Within r²SCAN, Ba4Pd8As4Bi3Sb (Amm2) is found to have a N(E) within ~0.4 eV of EF of 0.411 states/eV per atom and a mixing energy relative to BaPd2AsSb and BaPd2AsBi in the I4/mmm structure of -0.146 meV per atom.

Gallium on the cobalt site in MnCo2Sn (No. 225) (25% Ga-doped) was studied in WC, where its N(E) within ~0.4 eV of EF equals 0.545 states/eV per atom, its spin polarisation in the vicinity of the Fermi level equals -18.21 %, its total spin magnetic moment of the cell equals 9.965 μ_B and its maximum local spin moment equals 3.301 μ_B.